Calculations on AgCuGe<sub>2</sub>Te<sub>4</sub> in Fmm2, #42 with r2SCAN+rVV10 yield a volume per atom of 28.5 A^3/atom.

Calculations on CaLaCoFeO6 in Pc with r2SCAN+U yield a C<sub>46</sub> of 0.8 GPa.